{"formula": "PtSeTe", "sg": "#164", "case": "P-3m1 atomic arrangement with 25% mixed pairs", "xc": "PET-OMAD-S (machine-learned potential)", "remark": "doubtful: it includes the strain energy of another functional's geometry", "E_rel (reference: P-3m1 ordering, 50% unlike pairs) [meV atom⁻¹]": 10.27}